Relaxed structures from a DFT study of Cd on In's site at the In core of the 90° Shockley partial in InP (F-43m)

They can include metastable forms and reference structures, such as a clean host or a free molecule. Learned potentials proposed many of the starting structures, and made any amorphous part.

The defect in the dipole's cell (CdIn287P288, charge -1), relaxed in r2SCAN:
576
Lattice="20.4103 -20.5032 0.021 22.9027 20.5032 -0.0398 0 0 16.707" pbc="T T T"
P 11.415 -10.676 0.021
P 18.673 -10.681 0.007
In 21.087 -9.828 0.004
P 21.132 -7.267 0.006
P 28.298 -7.263 0
In 8.951 -6.395 0.016
In 23.54 -6.399 0.002
In 30.699 -6.424 0.015
P 30.768 -3.87 -0.004
P 37.69 -3.915 -0.006
P 8.861 -3.836 0.014
P 23.682 -3.84 -0.002
In 3.98 -2.984 0.003
In 18.92 -2.988 0
P 3.618 -0.435 0.019
P 36.884 2.934 -0.005
P 22.064 2.988 -0.01
P 15.015 3.116 0.006
In 17.394 3.913 0.009
In 24.488 3.86 -0.015
In 10.29 3.952 0.004
P 24.597 6.417 -0.009
P 31.882 6.352 0.03
P 17.447 6.453 0.009
In 34.306 7.238 -0.007
In 12.667 7.281 -0.008
In 19.841 7.292 -0.002
In 27.023 7.258 -0.005
P 12.653 9.814 -0.011
P 19.845 9.84 0.001
P 27.052 9.822 -0.01
In 15.05 10.648 0.029
In 22.243 10.697 -0.011
In 29.472 10.674 0.002
P 29.438 13.24 -0.018
P 22.19 13.252 -0.016
In 17.392 14.046 -0.008
In 24.594 14.105 -0.022
In 19.637 17.501 -0.032
In 8.173 0.477 0.056
In 31.878 3.766 0.092
P 15.007 13.188 0.074
In 33.167 -3.053 0.239
In 14.54 0.609 0.222
P 33.918 -0.613 0.849
In 12.075 0.609 1.554
P 35.998 -0.601 1.784
In 12.672 -6.324 2.041
P 12.762 -3.74 1.955
P 30.019 -0.491 1.988
In 25.365 0.441 1.993
In 40.869 0.442 2.041
In 6.746 3.922 2.048
In 9.06 7.311 2.049
In 23.23 17.513 2.045
P 22.878 20.062 2.018
P 17.634 -17.51 2.093
In 20.042 -16.654 2.089
P 19.917 -14.097 2.091
P 27.083 -14.041 2.071
In 15.027 -13.275 2.1
In 22.32 -13.245 2.086
P 15.034 -10.69 2.095
P 22.285 -10.687 2.089
P 29.449 -10.658 2.083
In 31.862 -9.878 2.092
In 10.214 -9.781 2.115
In 17.459 -9.829 2.097
In 24.681 -9.815 2.09
P 17.51 -7.258 2.102
P 24.715 -7.263 2.089
P 31.847 -7.347 2.087
P 10.232 -7.191 2.103
In 19.938 -6.407 2.095
In 27.116 -6.414 2.083
P 27.216 -3.861 2.073
P 5.232 -3.821 2.104
P 20.085 -3.845 2.102
In 36.518 -3.104 2.099
In 22.512 -2.969 2.083
In 29.615 -3.026 2.079
In 7.652 -2.924 2.133
In 15.283 -2.934 2.069
P 15.897 -0.441 2.128
P 22.915 -0.427 2.062
In 4.797 0.432 2.121
In 18.273 0.429 2.113
P 4.399 2.978 2.07
P 18.512 2.984 2.094
P 25.702 2.987 2.061
P 11.44 3.052 2.054
In 35.548 3.701 2.085
In 28.167 3.812 2.064
In 20.907 3.858 2.088
In 13.802 3.963 2.069
P 35.509 6.308 2.068
P 21.008 6.414 2.087
P 28.242 6.384 2.076
P 13.849 6.491 2.093
In 30.678 7.229 2.122
In 16.257 7.279 2.098
In 23.411 7.28 2.084
P 16.25 9.819 2.112
P 23.439 9.839 2.081
P 30.703 9.815 2.09
In 18.641 10.676 2.091
In 25.851 10.694 2.079
P 18.587 13.225 2.089
P 25.815 13.257 2.07
In 20.974 14.093 2.073
In 28.23 14.12 2.075
P 20.844 16.645 2.056
In 34.23 -6.514 2.208
P 7.252 -0.38 2.239
P 33.036 2.871 2.227
P 34.167 -3.986 2.359
In 32.355 0.385 2.612
P 12.347 -0.44 3.895
In 28.819 0.418 4.034
In 37.123 0.414 3.996
In 11.633 -2.904 4.102
P 3.538 -0.452 4.146
P 26.421 -0.438 4.134
P 39.61 -0.439 4.073
In 1.132 0.43 4.143
P 14.933 2.977 4.134
P 7.882 3.118 4.142
In 39.29 3.834 4.137
In 10.265 3.966 4.14
P 10.261 6.5 4.13
P 24.439 16.645 4.139
In 19.644 17.528 4.137
P 21.23 -17.521 4.181
In 23.624 -16.659 4.181
P 16.279 -14.105 4.183
P 23.507 -14.105 4.178
In 18.696 -13.25 4.179
In 25.894 -13.238 4.177
P 11.421 -10.692 4.193
P 18.675 -10.687 4.18
P 25.852 -10.689 4.177
In 28.246 -9.853 4.174
In 13.832 -9.782 4.177
In 21.088 -9.833 4.178
P 21.133 -7.273 4.179
P 28.246 -7.318 4.174
P 13.86 -7.194 4.163
In 30.66 -6.575 4.179
In 16.307 -6.373 4.189
In 23.538 -6.4 4.175
In 9.028 -6.253 4.19
P 30.637 -4.059 4.15
P 37.704 -3.893 4.198
P 16.424 -3.805 4.202
P 23.673 -3.845 4.171
P 9.065 -3.642 4.191
In 3.937 -2.995 4.178
In 18.892 -2.97 4.187
In 26.082 -2.984 4.161
P 19.338 -0.436 4.247
In 14.734 0.407 4.219
In 21.771 0.436 4.183
P 29.354 2.941 4.176
P 22.085 2.985 4.17
P 36.861 2.965 4.158
In 17.322 3.84 4.172
In 24.508 3.852 4.155
P 31.877 6.344 4.23
P 17.413 6.395 4.183
P 24.616 6.416 4.163
In 34.31 7.219 4.161
In 12.658 7.308 4.178
In 19.81 7.257 4.174
In 27.039 7.273 4.161
P 12.645 9.84 4.175
P 19.829 9.811 4.175
P 27.08 9.844 4.161
In 15.055 10.631 4.207
In 22.225 10.679 4.169
In 29.503 10.722 4.17
P 15.026 13.163 4.25
P 22.174 13.235 4.162
P 29.509 13.306 4.155
In 17.392 14.062 4.182
In 24.575 14.09 4.155
In 31.86 3.758 4.311
In 32.932 -3.105 4.438
In 8.372 0.603 4.351
P 32.241 -0.632 5.079
In 10.844 0.602 5.645
P 30.164 -0.636 5.944
P 36.136 -0.483 6.15
In 29.578 -3.125 6.227
In 7.605 -2.931 6.246
P 6.982 -0.442 6.234
In 40.83 0.429 6.162
P 11.442 3.044 6.185
In 28.133 3.846 6.24
In 13.828 3.872 6.23
P 13.84 6.423 6.244
In 9.06 7.3 6.225
In 25.845 10.674 6.248
P 25.801 13.235 6.24
In 20.968 14.095 6.248
In 28.214 14.093 6.235
P 20.835 16.65 6.23
In 23.221 17.517 6.226
P 22.859 20.066 6.187
P 17.608 -17.518 6.271
In 20.02 -16.663 6.271
P 19.904 -14.104 6.272
P 27.082 -14.057 6.274
In 22.309 -13.253 6.27
In 15.069 -13.232 6.274
P 15.05 -10.659 6.265
P 22.276 -10.694 6.27
P 29.449 -10.664 6.263
In 31.855 -9.859 6.286
In 10.216 -9.786 6.278
In 17.475 -9.82 6.269
In 24.672 -9.826 6.264
P 17.522 -7.257 6.266
P 24.701 -7.274 6.266
P 31.845 -7.327 6.29
P 10.23 -7.196 6.271
In 19.946 -6.408 6.269
In 27.104 -6.445 6.267
In 12.665 -6.313 6.271
P 5.2 -3.856 6.254
P 20.091 -3.85 6.267
P 27.181 -3.896 6.261
P 12.734 -3.724 6.282
In 22.516 -2.977 6.264
In 36.5 -3.023 6.269
In 15.237 -2.922 6.312
P 22.917 -0.437 6.275
In 4.617 0.422 6.266
In 18.111 0.433 6.325
In 25.333 0.455 6.252
P 4.383 2.981 6.252
P 18.485 2.976 6.263
P 25.684 2.998 6.255
In 20.894 3.841 6.254
In 35.637 3.829 6.279
In 6.748 3.898 6.254
P 21 6.401 6.259
P 28.231 6.409 6.257
P 35.557 6.395 6.255
In 16.236 7.257 6.271
In 23.407 7.263 6.25
In 30.668 7.252 6.298
P 16.243 9.801 6.293
P 23.433 9.823 6.253
P 30.699 9.83 6.264
In 18.635 10.659 6.263
P 18.588 13.206 6.261
In 34.238 -6.508 6.352
P 34.182 -3.975 6.447
P 15.649 -0.384 6.444
P 33.216 2.933 6.404
In 33.806 0.436 6.8
P 10.551 -0.439 8.008
In 29.108 0.426 8.169
In 37.348 0.385 8.213
In 25.893 -13.199 8.35
P 13.882 -7.222 8.345
P 30.764 -3.875 8.349
P 37.686 -3.916 8.348
P 8.851 -3.835 8.34
In 3.955 -3.001 8.349
In 26.091 -2.959 8.343
In 11.257 -2.907 8.262
P 26.61 -0.434 8.266
P 39.755 -0.448 8.297
In 1.098 0.425 8.342
In 8.158 0.41 8.296
In 21.734 0.438 8.348
P 7.937 2.985 8.31
P 29.39 2.969 8.304
P 15.004 3.103 8.341
In 39.29 3.841 8.332
In 10.279 3.927 8.256
In 24.485 3.857 8.342
P 24.595 6.413 8.346
P 10.255 6.464 8.303
In 34.307 7.237 8.346
In 12.659 7.27 8.324
In 19.834 7.284 8.348
In 27.021 7.254 8.349
P 12.65 9.805 8.337
P 27.05 9.817 8.343
In 22.236 10.688 8.341
P 22.178 13.243 8.336
P 29.436 13.234 8.332
In 17.388 14.045 8.345
In 24.581 14.092 8.328
P 24.45 16.647 8.312
In 19.633 17.5 8.323
P 21.229 -17.521 8.36
In 23.625 -16.661 8.365
P 16.281 -14.098 8.367
P 23.515 -14.102 8.358
In 18.698 -13.245 8.365
P 11.416 -10.677 8.374
P 18.673 -10.681 8.362
P 25.871 -10.653 8.353
In 13.836 -9.801 8.36
In 21.086 -9.829 8.36
In 28.275 -9.818 8.353
P 21.131 -7.267 8.361
P 28.296 -7.269 8.356
In 8.947 -6.391 8.356
In 16.325 -6.401 8.36
In 23.54 -6.399 8.357
In 30.697 -6.428 8.369
P 16.467 -3.843 8.362
P 23.681 -3.84 8.353
In 18.915 -2.99 8.363
P 3.508 -0.464 8.367
P 19.317 -0.451 8.38
P 36.881 2.931 8.351
P 22.06 2.985 8.351
In 31.878 3.765 8.445
In 17.382 3.903 8.352
P 17.441 6.443 8.359
P 31.882 6.352 8.383
P 19.839 9.832 8.353
In 15.046 10.643 8.379
In 29.471 10.67 8.354
P 15.005 13.184 8.426
In 33.16 -3.051 8.59
In 14.538 0.595 8.569
P 33.913 -0.617 9.198
In 12.009 0.659 9.764
P 35.996 -0.597 10.154
P 12.719 -3.688 10.313
P 30.02 -0.492 10.342
In 25.366 0.44 10.349
P 11.446 3.09 10.339
P 19.917 -14.1 10.449
P 27.089 -14.06 10.422
In 22.32 -13.247 10.447
P 15.034 -10.69 10.45
P 22.286 -10.689 10.445
P 29.454 -10.68 10.437
In 31.862 -9.883 10.44
In 24.681 -9.818 10.443
P 31.847 -7.352 10.439
P 24.716 -7.266 10.442
P 10.226 -7.188 10.448
In 27.117 -6.417 10.438
In 12.655 -6.285 10.398
P 5.2 -3.855 10.449
P 27.217 -3.863 10.428
In 7.618 -2.974 10.45
In 22.513 -2.971 10.439
In 29.616 -3.029 10.432
In 15.255 -2.947 10.429
P 7.17 -0.461 10.426
P 22.917 -0.431 10.424
In 4.745 0.402 10.411
In 40.865 0.438 10.412
P 4.421 2.963 10.418
P 18.488 2.978 10.447
P 25.701 2.986 10.417
In 35.549 3.7 10.442
In 20.89 3.849 10.443
In 28.166 3.811 10.419
In 6.781 3.898 10.386
In 13.809 3.981 10.394
P 35.508 6.308 10.423
P 20.997 6.405 10.44
P 28.241 6.383 10.43
P 13.849 6.503 10.434
In 9.07 7.284 10.396
In 16.258 7.282 10.446
In 23.402 7.27 10.437
P 23.429 9.828 10.433
P 30.703 9.813 10.443
In 18.64 10.676 10.443
In 25.841 10.679 10.431
P 18.585 13.223 10.442
P 25.799 13.239 10.421
In 20.971 14.09 10.426
In 28.213 14.093 10.423
P 20.841 16.642 10.41
In 23.226 17.509 10.401
P 22.871 20.058 10.405
P 17.631 -17.513 10.452
In 20.038 -16.657 10.452
In 15.025 -13.276 10.455
In 10.213 -9.778 10.464
In 17.459 -9.831 10.453
P 17.511 -7.262 10.459
In 19.938 -6.411 10.452
P 20.087 -3.85 10.459
In 36.518 -3.098 10.455
P 15.823 -0.446 10.525
In 18.218 0.426 10.494
In 30.678 7.228 10.475
P 16.249 9.821 10.463
In 34.229 -6.515 10.56
P 33.036 2.87 10.582
P 34.167 -3.987 10.71
In 32.356 0.383 10.962
P 12.046 -0.344 12.27
In 37.137 0.414 12.349
P 39.621 -0.44 12.447
In 28.823 0.419 12.387
In 10.322 3.942 12.441
P 21.249 -17.525 12.535
In 23.648 -16.674 12.53
P 16.28 -14.106 12.536
P 23.516 -14.117 12.532
In 18.697 -13.252 12.534
In 25.901 -13.242 12.522
P 11.417 -10.688 12.545
P 18.676 -10.69 12.534
P 25.855 -10.694 12.529
In 28.252 -9.862 12.525
In 13.827 -9.776 12.527
In 21.088 -9.836 12.532
P 21.136 -7.276 12.533
P 28.249 -7.326 12.527
P 13.853 -7.185 12.507
In 30.662 -6.578 12.532
In 16.305 -6.375 12.544
In 23.54 -6.403 12.528
In 9.016 -6.275 12.537
P 30.639 -4.062 12.504
P 23.677 -3.849 12.524
P 9.028 -3.671 12.526
In 3.943 -3 12.53
In 18.887 -2.974 12.54
In 26.085 -2.985 12.514
In 11.562 -2.884 12.465
P 3.59 -0.45 12.52
P 26.427 -0.44 12.486
In 1.171 0.426 12.513
In 21.76 0.434 12.536
Cd 7.909 0.658 12.514
P 29.355 2.942 12.53
P 14.894 2.989 12.485
P 22.075 2.983 12.523
P 36.863 2.965 12.516
P 7.95 3.14 12.497
In 17.304 3.834 12.526
In 24.501 3.849 12.508
In 39.291 3.832 12.495
P 17.403 6.392 12.536
P 24.611 6.412 12.517
P 10.277 6.479 12.488
In 34.308 7.222 12.515
In 12.665 7.315 12.523
In 19.803 7.253 12.527
In 27.034 7.268 12.514
P 12.647 9.846 12.527
P 19.826 9.808 12.528
P 27.074 9.838 12.514
In 22.223 10.677 12.522
In 29.497 10.712 12.524
P 22.174 13.234 12.515
P 29.497 13.294 12.506
In 17.393 14.063 12.536
In 24.576 14.088 12.508
P 24.444 16.644 12.493
In 19.649 17.528 12.494
P 37.708 -3.892 12.552
P 16.418 -3.808 12.555
P 19.322 -0.439 12.602
In 14.576 0.428 12.556
P 31.877 6.345 12.585
In 15.058 10.634 12.559
P 15.027 13.166 12.603
In 31.861 3.758 12.665
In 32.935 -3.107 12.789
P 32.246 -0.634 13.431
P 30.169 -0.635 14.295
P 36.141 -0.484 14.498
In 40.859 0.431 14.522
In 11.324 0.651 14.451
P 17.619 -17.518 14.624
In 20.032 -16.666 14.621
P 19.909 -14.106 14.624
P 27.091 -14.046 14.627
In 22.315 -13.255 14.619
In 15.068 -13.232 14.624
P 15.049 -10.66 14.611
P 22.279 -10.696 14.622
P 29.456 -10.67 14.615
In 31.859 -9.857 14.642
In 10.215 -9.785 14.633
In 17.475 -9.822 14.62
In 24.674 -9.826 14.614
P 17.524 -7.26 14.616
P 24.703 -7.275 14.618
P 31.846 -7.325 14.645
P 10.224 -7.194 14.626
In 19.948 -6.41 14.619
In 27.107 -6.445 14.617
In 12.66 -6.315 14.617
P 20.094 -3.854 14.615
P 27.184 -3.895 14.613
P 5.214 -3.848 14.611
P 12.725 -3.718 14.615
In 29.581 -3.123 14.58
In 7.632 -2.961 14.611
In 22.519 -2.979 14.613
In 36.504 -3.024 14.621
P 7.186 -0.441 14.639
P 22.925 -0.44 14.616
In 4.757 0.409 14.613
In 25.337 0.455 14.601
P 4.428 2.968 14.598
P 18.471 2.977 14.616
P 25.684 2.999 14.606
P 11.448 3.141 14.588
In 20.885 3.841 14.605
In 28.133 3.846 14.592
In 35.637 3.831 14.632
In 6.781 3.916 14.597
In 13.878 3.92 14.607
P 20.996 6.401 14.613
P 28.231 6.409 14.61
P 35.555 6.398 14.608
P 13.844 6.457 14.604
In 9.073 7.292 14.58
In 16.249 7.27 14.628
In 23.404 7.265 14.603
P 16.247 9.811 14.647
P 23.433 9.825 14.607
P 30.698 9.83 14.619
In 18.641 10.664 14.617
In 25.846 10.678 14.602
P 18.594 13.211 14.615
P 25.805 13.24 14.594
In 20.975 14.098 14.603
In 28.22 14.097 14.589
P 20.847 16.653 14.586
In 23.234 17.52 14.583
P 22.894 20.07 14.556
In 34.24 -6.507 14.706
In 15.232 -2.916 14.659
In 18.07 0.436 14.662
In 30.667 7.253 14.652
P 34.185 -3.974 14.8
P 15.584 -0.364 14.759
P 33.217 2.933 14.758
In 33.816 0.438 15.148
P 10.549 -0.493 16.544
In 29.109 0.426 16.521
In 11.29 -2.986 16.641
P 26.61 -0.434 16.617
P 39.757 -0.448 16.642
In 37.353 0.39 16.554
P 21.246 -17.523 16.708
In 23.64 -16.664 16.7
P 16.282 -14.096 16.717
P 23.52 -14.104 16.706
In 18.699 -13.245 16.714
In 25.893 -13.19 16.701
P 25.872 -10.646 16.705
In 13.839 -9.809 16.706
In 28.276 -9.811 16.7
P 13.888 -7.233 16.682
In 16.327 -6.4 16.706
P 16.472 -3.841 16.701
In 26.091 -2.959 16.694
P 19.328 -0.45 16.692
In 1.174 0.428 16.691
In 21.742 0.44 16.682
P 7.941 3.029 16.686
P 29.39 2.97 16.657
In 39.294 3.843 16.681
P 10.261 6.482 16.675
P 24.472 16.662 16.669
